First-principles data

With LDA, we obtain for a two-dimensional crystal of vanadium zirconium selenide (VZrSe₄) (+1.2% biaxial strain in its plane) a net moment of 0.2 μB per atom.

Calculations on zinc-blende GaSb (F-43m) with GGA-PBEsol (remark: doubtful: the gap is so narrow that the bands may be crossed or inverted) yield a calculated smallest direct gap of 0.019 eV. In the lab, GaSb (F-43m) shows a band gap of 0.67 eV (zincblende, 300 K).

Calculations on a two-dimensional crystal of gallium telluride (+1.5% uniaxial strain in its plane, at right angles to a shortest lattice vector) with WC yield a hole mass (harmonic mean over directions) of 1.584 m_e.

Calculations on InB5Al2N8 (I-4m2) with GGA-PBEsol yield a volume of 8 Å³ per atom.